Calculated properties

| crystal | case | theory | remark | result |
|---|---|---|---|---|
| amorphous In-Ga-O with In:Ga = 1:5 | O atom (bonded to 3 Ga; 3.25 Å from the defect) at an O vacancy holding one H (charge +1; as H on metal; the missing O was bonded to 1 In and 2 Ga; nearest metals Ga at 1.6 Å, In at 2.3 Å, Ga at 2.7 Å, Ga at 2.9 Å and Ga at 3.2 Å) | HSE06 on r2SCAN geometries | such values missed their lab check; a learned potential made the glass; includes a lasting rearrangement of the glass | quadrupole coupling C_Q of ¹⁷O 6.16 MHz |
| amorphous In-Zn-O with In:Zn = 1:5 | O atom (bonded to 2 In and 2 Zn at 1.90 to 2.24 Å), sample 5, generated by quenching, no defect introduced | HSE06 on r2SCAN geometries | such values missed their lab check; a learned potential made the glass | quadrupole coupling C_Q of ¹⁷O 2.82 MHz |
| amorphous In-Ga-Zn oxide (In:Ga:Zn = 4:1:1) | O atom (bonded to 3 In at 2.08 to 2.12 Å), defect-free, quenched sample 7 | r2SCAN | such values missed their lab check; a learned potential made the glass | quadrupole coupling C_Q of ¹⁷O 5.63 MHz; field-gradient asymmetry η 0.29 |
| amorphous In-Ga-Zn oxide (In:Ga:Zn = 1:2:1) | O atom (bonded to 3 Ga at 1.88 to 1.95 Å), defect-free, quenched sample 7 | r2SCAN | such values missed their lab check; a learned potential made the glass | quadrupole coupling C_Q of ¹⁷O 6.38 MHz; field-gradient asymmetry η 0.06 |